Calculated properties

r²SCAN+rVV10 run on cluster of 4 Re atoms on freestanding single-layer MoS2 with one S vacancy per 16 top-layer S sites, lowest form found, unreacted with the surface (remark: this method missed its lab check; each separated part has a vacancy of its own; rests on an intact structure that is metastable against reacting with the surface) finished: per-atom dissociation energy of the supported cluster into isolated adatoms = 0.47 eV, E_(N−1) + E1 − EN (adsorbed clusters and isolated adatom) = 1.90 eV, energy cost of dividing into two surface-bound clusters with 2 and 2 atoms = 2.45 eV
rev-vdW-DF2 run on pristine tetragonal W2N (001), isostructural with β-Mo2N, ordered monolayer of the phosphonic acid C4H11O3P (R-PO(OH)2 → RPO3H* + ½ H2, R = butyl), 3.64 molecules per nm², 2 per cell finished: number of gauche dihedrals in the tail chains = 0 per cell, number of adsorbate–surface bonds averaged over the molecules = 2.5 per molecule, bond length ⟨r(O_mol–W_surf)⟩ = 2.20 Å
HSE run on hexagonal lanthanum sesquioxide, Hf_La-F_O associate, charge -1, spin 1/2, on the O site with 6 La at a mean 2.73 Å, about C1 symmetry, nucleus: La with 7 O at 2.30 to 2.90 Å, 3.7 Å from the atom with the most spin (remark: the cell is far too small for this state; the isotropic part lacks core polarization) finished: eigenvalue of the ¹³⁹La hyperfine interaction tensor with the smallest absolute value = 8.28 MHz, lanthanum-139 principal hyperfine constant A2 (second largest in magnitude) = 11.0 MHz, largest-magnitude principal value of the ¹³⁹La hyperfine tensor = 29.6 MHz
RPBE run on single Ti atom adsorbed on Ni(100) finished: ΔEex (exchange with a surface atom) = -0.367 eV
r²SCAN run on InGaZnO4 (amorphous, low density, 5.24 g/cm³), O atom (bonded to 1 In, 1 Ga and 2 Zn; 3.17 Å from the defect) at an O vacancy with one H 4.2 Å away (charge -1; as H on metal; the missing O was bonded to 2 In and 1 Zn; the metals nearest to the vacant site are In at 1.6 Å, In at 1.8 Å, Zn at 2.2 Å, Zn at 2.6 Å and In at 3.4 Å) (remark: not checked against measurements; a learned potential made the glass; metals trap two of the electrons, and in HSE06 such forms are almost never as stable as charge +1; without the cell's charged background, about 0.2 eV higher per unit of positive charge; with the core hole its sign may differ) finished: O 1s XPS binding energy shift (initial-state approximation) referenced to the mean of all O sites in the defect-free film = 0.11 eV, defect-induced initial-state shift in the O 1s binding energy of the same atom = 0.56 eV
HSE run on HfO2/SiO2 on Si(110), O atom (bonded to 3 Hf at 2.04 to 2.24 Å; 2.5 Å from the defect's centre; 4.7 Å into the amorphous HfO2 from the SiO2/HfO2 interface nearest the channel's lower face) at an O vacancy (charge +2; 4.8 Å into the amorphous HfO2 from the SiO2/HfO2 interface nearest the channel's upper face) in a stack (remark: one small model of the interface; includes a wider rearrangement of the stack) finished: ground-state intrinsic atomic orbital (IAO) charge on the oxygen atom = -0.81 e
harmonic transition-state theory on optB88-vdW//rev-vdW-DF2 run on CH2CHCH2* + O* -> CH2CCH2* + OH* on Pt (111) (remark: the same calculation in rev-vdW-DF2 missed its lab check on barriers) finished: log10 k_fwd (s⁻¹ per site, unit coverages) at 200 °C = -2.9, log10 k_fwd (s⁻¹ per site, unit coverages) at 300 °C = 0.0, log10 k_fwd (s⁻¹ per site, unit coverages) at 400 °C = 2.0, log10 of the reverse rate constant in s⁻¹ at 300 °C, per site at unit coverages = 1.8
harmonic transition-state theory on r²SCAN+rVV10//rev-vdW-DF2 run on fragmentation of surface-bound Rh(CH2CHCH2)(CO)2 into surface-bound Rh(CH2CHCH2)(CO) and CO on RhAl(110) with Al/Rh termination and a pre-existing Rh adlayer of 15.8 atoms nm⁻², 1.01 nm² cell (remark: the same calculation in rev-vdW-DF2 missed its lab check on clean surfaces' barriers; may be too fast, as any rise to the separated fragments isn't counted) finished: log10 of the probability of reaction per surface impingement from the gas at 300 °C = 0.0
HSE06 (partly with r²SCAN force constants) + T-matrix and Boltzmann transport run on beta-gallium sesquioxide (C2/m, No. 12), S_O, threefold (two octahedral Ga neighbors) O site, charge +2, S relaxed off the site, no free-carrier scattering, 1e20 defects/cm³ (remark: the same calculation in r2SCAN missed its lab check on dopants that give free carriers; the defect's scattering is probably a little low) finished: mean defect-induced phonon scattering rate at 1.5 THz = 5.2 ns⁻¹, mean defect-induced phonon scattering rate at 2 THz = 24 ns⁻¹, mean defect-induced phonon scattering rate at 3 THz = 99 ns⁻¹, mean defect-induced phonon scattering rate at 4 THz = 130 ns⁻¹, mean defect-induced phonon scattering rate at 6 THz = 130 ns⁻¹
RPBE on r²SCAN geometries run on Ag atom occupying an Zr site in amorphous ZrB2, mean over sites (remark: not checked against measurements; a learned potential made the glass; some hops end in hardly any well; sites were chosen for an easy hop of the host's atom) finished: barrier to jump into a neighbouring Zr vacancy = 0.36 eV
GGA-PBEsol run on columbium (Im-3m, No. 229), substitutional Y (Nb site) at the 1/2⟨111⟩ dislocation of screw character, Burgers vector 1/2⟨111⟩, line along ⟨111⟩, one defect per 8.5 Å of line (remark: the same calculation in r2SCAN missed its lab check in other metals) finished: binding energy to the dislocation (positive = attractive) = 0.41 eV
HSE06 on r²SCAN geometries run on amorphous indium gallium zinc oxide with an atomic ratio of In:Ga:Zn = 1:1:2, O atom (bonded to 1 In, 1 Ga and 2 Zn; 2.76 Å from the defect) at two interstitial H from a split H2 (charge 0; as one H on metal and a hydroxyl; the metals nearest to either H are Zn at 1.6 Å, Zn at 2.5 Å, In at 2.6 Å, In at 2.6 Å and In at 2.8 Å) (remark: such values missed their lab check; a learned potential made the glass) finished: ¹⁷O NMR quadrupolar coupling parameter C_Q = -2.90 MHz